{"formula": "TaW2B4 (100) surface", "sg": "Immm, #71", "case": "7.7 Å thick film", "xc": "PBEsol", "electron work function [eV]": 4.62}
{"formula": "Sc3As2", "sg": "Pnma", "case": "(010) surface, 7.7 Å film", "xc": "r2SCAN", "electron work function [eV]": 3.50}
{"formula": "Au2Ag6Sb", "case": "(010)-oriented film, film thickness ~13 Å, plane indexed on the ordered lattice", "xc": "PBEsol", "electron work function [eV]": 4.26}
{"formula": "NbSiSe", "sg": "P4/nmm, #129", "case": "isolated sheet, 1-layer", "xc": "OFR2", "remark": "doubtful", "electron work function [eV]": 4.50}
{"formula": "IrCoNi2Al4 (100) surface", "sg": "I4mm, #107", "case": "10.0 Å thick film", "xc": "BEEF-vdW", "electron work function [eV]": 5.05}
{"formula": "AuAgCuIn3 (110) surface", "sg": "C2/m, #12", "case": "4.7 Å thick film", "xc": "vdW-DF-cx", "electron work function [eV]": 4.14}
{"formula": "Ta4Ru5Zn", "sg": "P4/mmm", "case": "(110) surface, 6.7 Å film", "xc": "r2SCAN", "electron work function [eV]": 4.73}
{"formula": "SrMg2InSn (100) surface", "sg": "I4mm, #107", "case": "7.0 Å thick film", "xc": "HISS", "electron work function [eV]": 3.57}